DFT results

According to r2SCAN+rVV10, RbF (space group I41/amd, #141) has a magnetic moment of 0.00 Bohr magnetons per atom.

According to r²SCAN, the (111) surface plane of Zn2PtSc (space group Fm-3m, #225) has a vacuum work function of 3.21 eV.

According to r²SCAN, the (120) surface plane of Ga7Fe9 (space group Cmmm, #65) has a surface energy of 1.77 J m-2.

At the r²SCAN level, Mo3V5Zr4 (space group P-6m2, #187) shows a magnetic moment of 0.10 Bohr magnetons per atom.

According to r2SCAN+U, Nb3MnLi3O7 (space group P3m1, #156) has a max. atomic moment of 3.78 Bohr magnetons, a magnetization of 0.00 T and an energy by which FM order is favored over the best competing order of -304 meV per magnetic atom.

At the r2SCAN+rVV10 level, SnHfYN3 (space group P1, #1) shows a magnetic moment of 0.00 Bohr magnetons per atom.

At the r²SCAN level, the (001) surface plane of Pd3Ni2 (space group I4/mmm, #139) shows a surface energy of 1.64 J m-2.

According to r²SCAN, AlFeMn2Ti2 (space group Cmcm, #63) has a K0 of 96 GPa.

According to r²SCAN, Mg3N2 (space group P63/mmc, #194) (spin-unpolarized) has a ρ of 2.68 g/cm^3 and a cohesive energy of the solid of 3.80 eV per atom. Measurements on Mg3N2 (Ia-3) find a cohesive energy of 439.58 kcal/mol (0 K). Measurements on Mg3N2 (Mn2O3 type, Ia-3) find a density of 2.705 g/cm³ (X-ray).

At the r2SCAN+rVV10 level, GeSb2Se5 (space group P-1, #2) shows a magnetic moment of 0.00 Bohr magnetons per atom.

At the r2SCAN+rVV10 level, Hg2PoS (space group I-42d, #122) shows a mean atomic volume of 31.2 Å3/atom.

At the r²SCAN level, ferroelectric orthorhombic ZrO2 shows a magnetic moment of 0.00 Bohr magnetons per atom.

At the r2SCAN+U level, V3MgO4 (space group Pm-3m, #221) shows a magnetic moment of 0.00 Bohr magnetons per atom.

According to HSE06, NiK2N2H2 (space group C2/m, #12) has a theoretical band gap of 2.89 eV.

At the r²SCAN level, Fe3NS2 (space group C2, #5) shows a max. atomic moment of 3.18 Bohr magnetons, a magnetization of 0.00 T, an abs(P(EF)) of 0.00 % and an energy by which FM order is favored over the best competing order of -375.9 meV per magnetic atom.

At the r²SCAN level, PbSr (space group Cmcm, #63) shows a ΔEf of -0.72 eV per atom.

According to r²SCAN, Rb3Y2As3O12 (space group C2/c, #15) has a ρ of 4.10 g/cm^3, a signed distance to the hull of all other phases (positive above) of 37 meV/atom and a cohesive energy of the solid of 4.96 eV per atom.

According to r2SCAN+rVV10, TaSnLaO6 (space group P21/c, #14) has a mean atomic volume of 13.2 Å3/atom.

At the r2SCAN+rVV10 level, SnSb2O7 (space group C2221, #20) shows a theoretical band gap of 1.25 eV.

According to r²SCAN, SrMo2O6 (space group Pbcn) has a ρ of 5.34 g/cm^3, a signed distance to the hull of all other phases (positive above) of 117 meV/atom and a cohesive energy of the solid of 5.78 eV per atom.

At the HSE06 level, TiY4F16 (space group P-1, #2) shows a theoretical band gap of 6.10 eV.

According to r2SCAN+U, CrZnF4 (space group P3, #143) has a mean atomic volume of 12.1 Å3/atom.

At the r²SCAN level, ZnCoVTi2Si (space group P4/nmm, #129) shows a ΔEf of -0.34 eV per atom.

According to r2SCAN+rVV10, GeSeS (space group Cc, #9) has a ΔEf of -0.34 eV per atom.

According to HSE06, AlBe4O4N (space group R-3m, #166) has a theoretical band gap of 6.80 eV.

According to the learned potential PET-MAD, at its own relaxed structure and not DFT's, W10Sc9 (space group P2/c, #13) has a volume after relaxation with a machine learning potential of 20.24 Å3/atom, a formation energy ΔEf with structures relaxed and evaluated by a machine-learned interatomic potential of 0.082 eV per atom and a ML-potential decomposition energy (negative if stable, all structures relaxed with the same potential) of 88 meV/atom.

According to r2SCAN+rVV10, Ni2Bi2S5 (space group C2/m, #12) has a mean atomic volume of 19.9 Å3/atom.

At the AFQMC on cohesion (against r2SCAN) level, ZrSiO4 (space group I41/amd, #141) shows a cohesive energy correction ΔE_coh from AFQMC of 0.08 eV per atom.

At the r2SCAN+U level, ordered Sr3Zr0.5Ti1.5TcO9 (space group I4, #79) shows a max. atomic moment of 1.48 Bohr magnetons, a magnetization of 0.00 T and an energy by which FM order is favored over the best competing order of -288 meV per magnetic atom.

According to r²SCAN, Bi4Ni3Th3 (space group I-43d, #220) has a ρ of 12.05 g/cm^3, a signed distance to the hull of all other phases (positive above) of -123 meV/atom and a cohesive energy of the solid of 4.79 eV per atom.

At the r2SCAN+rVV10 level, TaAuSbS5 (space group C2/m, #12) shows a magnetic moment of 0.00 Bohr magnetons per atom.

At the r²SCAN level, WReSi (space group Pnma) shows a K0 of 294 GPa.